{"compound": "intermetallic Cr3Ni12Al", "space_group": "P4/mmm", "method": "r²SCAN", "volume scaling exponent of the magnetic moment": 2.10, "bulk modulus under hydrostatic loading [GPa]": 195}
{"compound": "Ag6MgS4 (silver magnesium sulfide)", "space_group": "P4_2/nmc", "method": "r²SCAN", "volume per atom [Å^3/atom]": 21.6}
{"compound": "FrPu2F8 (francium plutonium fluoride)", "space_group": "C2/m", "method": "r2SCAN+U", "net magnetization [μ_B/atom]": 0.82}
{"compound": "CaMgAuGa", "space_group": "Amm2", "method": "r²SCAN", "avg. Bader vol. (Ca) [Å^3]": 14.8, "avg. Bader vol. (Mg) [Å^3]": 8.6, "avg. Bader vol. (Au) [Å^3]": 36.3, "avg. Bader vol. (Ga) [Å^3]": 26.3}
{"compound": "Au2ZnSb (gold zinc antimonide)", "space_group": "C2/m", "method": "r²SCAN", "bandgap calculated with spin–orbit coupling (SOC) [eV]": 0.00}
{"compound": "CuH4P2O6", "space_group": "P2_1/c", "method": "r²SCAN", "Néel temperature [K]": 8.9, "TMF [K]": 13, "Curie–Weiss temperature [K]": 5.2, "spin wave (SW) bandwidth WSW [meV]": 9.4, "maximum magnon velocity [km/s]": 2.2, "minimum spin-wave velocity [km/s]": 0.95}
{"compound": "Ag14Sn2Te9 (silver tin telluride)", "space_group": "P-1", "method": "r2SCAN+rVV10 shifted to the HSE06 gap", "static refractive index n(0)": 3.81, "electronic contribution to the dielectric constant": 14.5, "real refractive index (589 nm)": 4.22, "long-wavelength birefringence": 0.410, "optical birefringence at 589 nm": 0.843, "photon energy hν at the 1 per micron onset of direct absorption [eV]": 1.00}
{"compound": "C4H18B10N2", "space_group": "C2/c", "method": "r2SCAN+rVV10", "Pugh ratio (K/G)": 1.73, "longitudinal wave speed cL [km/s]": 4.56, "sound velocity vT (shear mode) [km/s]": 2.61, "mean sound speed [km/s]": 2.90, "TD [K]": 423, "theoretical minimum κL [W/(m·K)]": 1.3}
{"compound": "intermetallic W3NiRh4", "space_group": "I4/mmm", "method": "r²SCAN", "imaginary part of the dielectric constant due to interband transitions at 0.5 eV": 82, "imaginary part of the dielectric constant due to interband transitions at 0.75 eV": 52, "imaginary part of the dielectric constant due to interband transitions at 1 eV": 53, "imaginary part of the dielectric constant due to interband transitions at 1.25 eV": 52, "imaginary part of the dielectric constant due to interband transitions at 1.5 eV": 41, "imaginary part of the dielectric constant due to interband transitions at 2 eV": 41}
{"compound": "CePO4", "space_group": "P6222", "method": "r2SCAN+U shifted to the HSE06 gap", "static refractive index n(0)": 1.60, "electronic contribution to the dielectric constant": 2.57, "real refractive index (589 nm)": 1.62, "long-wavelength birefringence": 0.037, "optical birefringence at 589 nm": 0.038, "Abbe number (νd)": 78, "observed": "CePO4 (monazite, P21/c): refractive index 1.795 (at 589 nm)"}
{"compound": "intermetallic Gd3Pt2Tl3", "space_group": "P-62m", "system": "155Gd Mössbauer spectrum", "method": "r²SCAN", "Gd isomer shift relative to the SmPd3 source [mm/s]": 0.37, "Mössbauer quadrupole coupling of gadolinium [mm/s]": 5.62, "principal component of the electric field gradient at the gadolinium site [×10²¹ V/m²]": 12.8, "(Vxx − Vyy)/Vzz at the Gd site": 0.52}
{"compound": "intermetallic La5Ir2Pt2", "space_group": "Cmce", "method": "r²SCAN", "5d orbital population per La atom (occupied states)": 2.1, "centroid of the occupied La 5d PDOS (EF = 0) [eV]": -2.60, "4f orbital population per La atom (occupied states)": 0.2, "centroid of the occupied La 4f PDOS (EF = 0) [eV]": -2.23, "5d orbital population per Ir atom (occupied states)": 8.1, "centroid of the occupied Ir 5d PDOS (EF = 0) [eV]": -2.48}
{"compound": "spodumene (LiAlSi2O6)", "method": "r²SCAN", "electron density-of-states effective mass [m_e]": 0.47, "effective density of states in the conduction band at 300 K [cm^-3]": 8.1e+18, "ΔE to next CB [eV]": 3.03, "effective mass (holes) [m_e]": 3.0, "density of states effective mass of holes [m_e]": 4.2, "effective density of states in the valence band at 300 K [cm^-3]": 2.2e+20}
{"compound": "Y4C5 (yttrium carbide)", "space_group": "Pbam", "method": "r²SCAN", "bulk resistivity times mean free path along the axis where the product is largest [×10⁻¹⁶ Ω m²]": 31.8}
{"compound": "Au2InSbSe4", "space_group": "P1", "method": "r2SCAN+rVV10", "elastic constant C44 [GPa]": 17.8, "elastic constant C55 [GPa]": 6.8, "elastic constant C66 [GPa]": 13.8, "elastic constant C14 [GPa]": 2.4, "elastic constant C15 [GPa]": -1.7, "elastic constant C16 [GPa]": 3.4}
{"compound": "intermetallic V2WIr5", "space_group": "Pbam", "method": "r²SCAN", "mean Bader charge on vanadium atoms [e]": 1.31, "mean Bader charge on tungsten atoms [e]": 0.82, "mean Bader charge on iridium atoms [e]": -0.69}
{"compound": "Ba2(OH)2IBr", "space_group": "P3m1", "method": "r²SCAN", "VB1–VB2 splitting [eV]": 0.00}
{"compound": "C34H20F4O2", "space_group": "P-1", "method": "r2SCAN+rVV10", "elastic constant C11 [GPa]": 27.1, "elastic constant C12 [GPa]": 11.6, "elastic constant C13 [GPa]": 11.3, "elastic constant C22 [GPa]": 20.3, "elastic constant C23 [GPa]": 9.8, "elastic constant C33 [GPa]": 24.9}
{"compound": "intermetallic CaSnBi2", "space_group": "P4/mmm", "method": "r2SCAN+rVV10", "elastic constant C11 [GPa]": 63.0, "elastic constant C12 [GPa]": 38.2, "elastic constant C13 [GPa]": 29.1, "elastic constant C33 [GPa]": 107, "elastic constant C44 [GPa]": 5.5, "elastic constant C66 [GPa]": 28.5}
{"compound": "Ca3Al4Si2 (calcium aluminum silicide)", "space_group": "P-62m", "method": "r²SCAN", "DOS at EF [per eV per atom]": 0.40}
{"compound": "Hf2GeSb", "space_group": "R3m", "method": "r²SCAN", "λ_dip (reflectance) [nm]": 460, "reflectance R(λ_dip) [%]": 43}
{"compound": "Mn2Pd3Ag", "space_group": "P4/mmm", "method": "r²SCAN", "net magnetization [μ_B/atom]": 0.00}
{"compound": "AcMnO4 (actinium manganese oxide)", "space_group": "I4_1/amd", "method": "r2SCAN+U", "nearest-neighbour bond length d(Mn–O) [Å]": 1.69, "nearest-neighbour bond length d(Ac–O) [Å]": 2.56}
{"compound": "NASICON-type Ti2(PO4)3", "method": "r²SCAN", "mean Bader charge on titanium atoms [e]": 2.49, "mean Bader charge on phosphorus atoms [e]": 3.92, "mean Bader charge on oxygen atoms [e]": -1.39}